Calculated properties

DFT (r2SCAN) predicts that Hf₂ScZr₇ (Immm) has a unscreened plasma energy of free electrons of 3.06 eV, a least unscreened plasma energy over polarisations of 2.60 eV, a lowest plasmon of 8.38 eV, a plasmonic quality −ε1/ε2 at 633 nm of 0.04, a sunlight absorbed by an opaque piece of 40 % and a daylight through a 10 nm film of 21 %.